## MgC2 (magnesium dicarbide) (P42/mnm, No. 136), -0.75% equibiaxial strain in (110)
PET-MAD-S 1.6 (machine-learned potential) results
elastic strain energy: 0.935 meV atom⁻¹
mean in-plane stress (negative in compression): -1.583 GPa

## HgTcF6 (C2/m, No. 12), [001], [010] shear strain component = +1.12%
r2SCAN+D3(BJ) results
elastic strain energy: 0.022 meV atom⁻¹
stress in shear: -0.042 GPa

## AuRhGeS4 (Imma, No. 74), -2.25% equibiaxial strain in (100)
PET-OMat-S (machine-learned potential) results
elastic strain energy: 9.763 meV atom⁻¹
mean in-plane stress (negative in compression): -3.548 GPa

## Co (cobalt metal) (Fm-3m, No. 225), uniaxially strained by -3% along [001], zero transverse strain
DFT (LDA) results
remark: doubtful
elastic strain energy: 11.33 meV atom⁻¹

## LaPtSbO6 (P312, No. 149), -2.4% equibiaxial strain in (10-10)
SevenNet-l3i5 (machine-learned potential) results
elastic strain energy: 8.401 meV atom⁻¹
mean in-plane stress (negative in compression): -3.894 GPa

## ZnGaAsS (R3m, No. 160), +0.8% equibiaxial strain in (0001)
PET-MAD-S 1.6 (machine-learned potential) results
elastic strain energy: 1.198 meV atom⁻¹
mean in-plane stress (negative in compression): 1.129 GPa

## C4H5N3O5 (P-1), -1.2% biaxial strain in the (001) plane
rVV10 results
elastic strain energy: 0.337 meV atom⁻¹
mean in-plane stress (negative in compression): -0.455 GPa

## BaSrHfS4 (Cmmm, No. 65), -0.5% equibiaxial strain in (001)
DFT (r2SCAN) results
elastic strain energy: 0.468 meV atom⁻¹
mean in-plane stress (negative in compression): -0.564 GPa

## AgZnGaSe3 (Cm, No. 8), +0.5% axial strain in the [010] direction
MACE-MPA-0 (machine-learned potential) results
elastic strain energy: 0.095 meV atom⁻¹
stress along the uniaxial loading direction (positive for tension): 0.244 GPa

## PdIn2Br4Cl2 (I4/mmm, No. 139), uniaxially strained by -1.5% along [001], zero transverse strain
DFT (LDA) results
elastic strain energy: 0.729 meV atom⁻¹
stress along the uniaxial loading direction (positive for tension): -0.553 GPa

## MgCdRh8Zn4Si2 (I4/mmm, No. 139), [001], [100] shear strain component = +4.5%
PET-OMAD-S (machine-learned potential) results
elastic strain energy: 8.842 meV atom⁻¹
stress in shear: 4.675 GPa

## Mg3ZnV2O8 (R-3m, No. 166), -1.2% axial strain in the [0001] direction
MACE-MPA-0 (machine-learned potential) results
elastic strain energy: 0.953 meV atom⁻¹
stress along the uniaxial loading direction (positive for tension): -2.308 GPa